Computed values

Q: What does RPBE give for iridium diffusion along the (11-21)[1-100] symmetric tilt grain boundary in hexagonal close-packed ruthenium (remark: the same calculation in r2SCAN missed its lab check)?
A: The E_m of the Ir–vacancy complex on Ru sites, ∥ [1-100] is 1.35 eV and the E_m of the Ir–vacancy complex on Ru sites, ∥ [11-2-6] is 1.37 eV.